Simulation summary

Task: estimate the r²SCAN result for Cu3Ir2Ti4 (P-3m1, trigonal).
Answer: plasma frequency 1.84 eV, rms Fermi velocity 2.27 ×10⁵ m/s, resistivity times mean free path 36.5 ×10⁻¹⁶ Ω m², lowest plasma frequency 1.70 eV, highest plasma frequency 1.91 eV and resistivity times mean free path along best axis 33.6 ×10⁻¹⁶ Ω m²

Task: estimate the r²SCAN result for GaPtY (Pnma, orthorhombic).
Answer: field gradient Vzz (Y) 2.49 ×10²¹ V/m², field gradient's asymmetry (Y) 0.37, field gradient Vzz (Ga) 8.05 ×10²¹ V/m², field gradient's asymmetry (Ga) 0.10, quadrupole coupling size (Ga) 33.3 MHz and highest NQR line (Ga) 16.7 MHz

Q: What does r2SCAN+rVV10 give for TaRb2Te3 (P-1, triclinic)?
A: The electron effective mass is 2.60 m_e.

Q: What does r2SCAN+U give for NiYCaO4 (I4mm, tetragonal)?
A: The width of hyperbolic range is 0.24 eV and the mean interband ε2 from 800 to 2500 nm is 4.1.

Task: estimate the r²SCAN result for Na4PdU3N8 (C2/m).
Answer: electron density of states mass 5.4 m_e, effective density of conduction states at 300 K 3.2e+20 per cm³, distance to the next conduction band 0.20 eV, hole mass 3.0 m_e, hole density of states mass 5.5 m_e and effective density of valence states at 300 K 3.2e+20 per cm³

Task: estimate the r2SCAN shifted to the HSE06 gap result for PdSrO3 (R-3c, rhombohedral).
Answer: refractive index at long wavelengths 3.81, electronic permittivity 14.5, refractive index at 589 nm 5.41, birefringence at long wavelengths 0.182, birefringence at 589 nm 0.366 and onset of direct absorption at 1 per μm 1.23 eV

Q: What does r2SCAN+U give for Sr6NiRu2O12 (C2/m)?
A: The mean Bader charge (Sr) is 1.60 e, the mean Bader charge (Ni) is 1.35 e, the mean Bader charge (Ru) is 2.08 e and the mean Bader charge (O) is -1.26 e.

Task: estimate the r²SCAN result for MgAg7F12 (R-3, rhombohedral).
Answer: volume 20.3 Å³/atom

Q: What does r2SCAN+SOC give for Na2SiSe4 (C2/m, monoclinic)?
A: The valence spin splitting is 0.00 meV, the valence spin splitting coefficient α is 0.00 eV Å, the conduction spin splitting is 0.00 meV and the conduction spin splitting coefficient α is 0.00 eV Å.

Q: What does r²SCAN give for InBiCa2O6 (R-3, rhombohedral)?
A: The mean Bader charge (Ca) is 1.61 e, the mean Bader charge (Bi) is 2.61 e, the mean Bader charge (In) is 1.99 e and the mean Bader charge (O) is -1.30 e.

Q: What does r²SCAN give for PdMg4Y (Pmma, orthorhombic)?
A: The absorption of a small sphere in water (400 to 700 nm) is 22 μm²/μm³ and the absorption of a small sphere in water (700 to 1350 nm) is 4.6 μm²/μm³.

Q: What does r2SCAN+U shifted to the HSE06 gap give for V2Fe2O7 (C2/m, monoclinic)?
A: The calculated onset above band gap is 0.16 eV, the onset of direct absorption at 10 per μm is 2.70 eV, the direct absorption at 589 nm is 0.60 per μm and the efficiency of an ideal solar cell 0.5 μm thick by direct absorption is 24.4 %.